Computed values

Compound, Space group, System, Method, Result
wurtzite gallium(III) nitride, P63mc, "manganese–beryllium defect pair (Mn_Ga–Be_i), charge +2, spin 2, about Cs symmetry, nucleus: N with 1 Mn at 1.93 Å and 3 Ga at 1.97 to 1.98 Å, 1.93 Å from the atom with the most spin", hybrid DFT (HSE06), ¹⁴N Fermi contact hyperfine constant -3.60 MHz; ¹⁴N dipolar HFCC A_dip (A∥ = A_iso + 2A_dip) -1.84 MHz; ¹⁴N quadrupole coupling constant e²qQ/h 1.16 MHz; asymmetry of the EFG tensor 0.09; Voronoi atomic spin population ρ -0.094 electrons; s contribution to the site's PAW-sphere spin magnetisation -0.007 electrons
wurtzite aluminum nitride, -, "hafnium–sulfur defect pair (HfAl–SN), charge 0, spin 1, about C3v symmetry, nucleus: N with 4 Al at 1.93 to 1.96 Å and 1 Hf at 2.45 Å, 2.45 Å from the atom with the most spin", hybrid DFT (HSE06), ¹⁴N Fermi contact hyperfine constant -1.37 MHz; ¹⁴N dipolar HFCC A_dip (A∥ = A_iso + 2A_dip) -0.56 MHz; ¹⁴N quadrupole coupling constant e²qQ/h 0.50 MHz; asymmetry of the EFG tensor 0.00; Voronoi atomic spin population ρ 0.057 electrons; s contribution to the site's PAW-sphere spin magnetisation -0.001 electrons
BN, F-43m, "O on N's site next to a vacancy of B, charge 0, spin 1, about C3v symmetry, nucleus: N with 4 B at 1.56 to 1.58 Å, 2.46 Å from the atom with the most spin, mean of 3 alike", hybrid DFT (HSE06), ¹⁴N Fermi contact hyperfine constant 2.85 MHz; ¹⁴N dipolar HFCC A_dip (A∥ = A_iso + 2A_dip) 1.04 MHz; ¹⁴N quadrupole coupling constant e²qQ/h 0.10 MHz; Voronoi atomic spin population ρ 0.031 electrons; s contribution to the site's PAW-sphere spin magnetisation 0.002 electrons; p-projected spin magnetization within the atom's PAW sphere 0.024 electrons